Computed values

r²SCAN+rVV10 with HSE06 band edges run on Fm-3m Pt(111) on Cmcm Ca3VN3(010) (remark: this method failed a lab check: a barrier's change between two metals on one substrate) finished: n-type Schottky barrier height = 1.30 eV, p-type Schottky barrier height = 0.610 eV
r²SCAN+rVV10 with HSE06 band edges run on tetragonal TiAl(110)/cubic RbCl(100) interface (remark: this method failed a lab check: a barrier's change between two metals on one substrate) finished: n-type Schottky barrier height = 1.37 eV, p-type Schottky barrier height = 4.92 eV
r²SCAN+rVV10 with HSE06 band edges run on bcc W(110)/InSe(0001) (P6̄m2) interface (remark: this method failed a lab check: a barrier's change between two metals on one substrate) finished: n-type Schottky barrier height = 0.792 eV, p-type Schottky barrier height = 0.310 eV
r²SCAN+rVV10 with HSE06 band edges run on fcc Al(110)/rhombohedral Ba₂BiSbO₆(101̄4) interface, lattice match 2 (remark: this method failed a lab check: a barrier's change between two metals on one substrate) finished: n-type Schottky barrier height = 0.855 eV, p-type Schottky barrier height = 1.85 eV
r²SCAN+rVV10 with HSE06 band edges run on P6/mmm ZrB2(10-11) on P-3m1 La2O3(01-11) (remark: this method failed a lab check: a barrier's change between two metals on one substrate) finished: n-type Schottky barrier height = 1.69 eV, p-type Schottky barrier height = 3.59 eV
r²SCAN+rVV10 with HSE06 band edges run on cubic TiN(100)/rhombohedral NaTmS₂(101̄1) interface (remark: this method failed a lab check: a barrier's change between two metals on one substrate; 4f levels left out) finished: n-type Schottky barrier height = 0.134 eV, p-type Schottky barrier height = 3.03 eV
r²SCAN+rVV10 with HSE06 band edges run on Ir(111)/Sr-terminated orthorhombic perovskite-structured SrHfO₃(101) finished: n-type Schottky barrier height = 3.34 eV
r²SCAN+rVV10 with HSE06 band edges run on fcc Au(111)/tetragonal Ag₂BaGeS₄(100) interface, lattice match 2 (remark: this method failed a lab check: a barrier's change between two metals on one substrate) finished: n-type Schottky barrier height = 1.29 eV, p-type Schottky barrier height = 0.338 eV
r²SCAN+rVV10 with HSE06 band edges run on Fm-3m Co2MnSi(211) on C2/m As2Te3(100) (remark: this method failed a lab check: a barrier's change between two metals on one substrate) finished: n-type Schottky barrier height = 0.392 eV, p-type Schottky barrier height = 0.273 eV
r²SCAN+rVV10 with HSE06 band edges run on tetragonal YSi₂(001)/cubic CaS(100) interface (remark: this method failed a lab check: a barrier's change between two metals on one substrate) finished: n-type Schottky barrier height = 0.799 eV, p-type Schottky barrier height = 2.60 eV
r²SCAN+rVV10 with HSE06 band edges run on Pm-3m LaCd(110) on I-42m Cu2CdGeSe4(001) (remark: this method failed a lab check: a barrier's change between two metals on one substrate) finished: n-type Schottky barrier height = 0.326 eV, p-type Schottky barrier height = 0.502 eV
r²SCAN+rVV10 with HSE06 band edges run on hexagonal YCu₅(0001)/cubic RbCaF₃(110) interface (remark: this method failed a lab check: a barrier's change between two metals on one substrate) finished: n-type Schottky barrier height = 2.38 eV, p-type Schottky barrier height = 6.33 eV
r²SCAN+rVV10 with HSE06 band edges run on Im-3m Mo(110) on Fm-3m SrO(100), fit 2 (remark: this method failed a lab check: a barrier's change between two metals on one substrate) finished: n-type Schottky barrier height = 1.40 eV, p-type Schottky barrier height = 3.37 eV
r²SCAN+rVV10 with HSE06 band edges run on I4/mmm TiAl3(001) on P-4m2 AlInAs2(001) [zincblende (100)] (remark: this method failed a lab check: a barrier's change between two metals on one substrate) finished: n-type Schottky barrier height = 0.622 eV, p-type Schottky barrier height = 0.776 eV
r²SCAN+rVV10 with HSE06 band edges run on TiN(001)/fluorite-structured CeO₂(111) finished: n-type Schottky barrier height = 0.715 eV
r²SCAN+rVV10 with HSE06 band edges run on monolayer SnSe2 on Ca2N (remark: the sheet didn't stay whole; this method failed a lab check: a barrier's change between two contacts, against spectra) finished: n-type Schottky barrier height = -0.0215 eV, p-type Schottky barrier height = 1.46 eV